DFT results

[SCAN] Ba2TiSnO6 in Fm-3m: calculated minimum direct energy gap = 3.587 eV
[PBE0] CuAgCl2 in P-4m2, at 1 GPa: calculated minimum direct energy gap = 2.779 eV